DFT results

Cs2KCl3 in P-3m1, lattice fixed to that of Cs2KBr3 by PBEsol => calculated Eg 4.56 eV
Ca4AsSbO in I4mm, +1.6% biaxial strain in the (100) plane, other dimensions held by LDA (remark: without LO-TO splitting) => ω_max(Γ) 394 cm^-1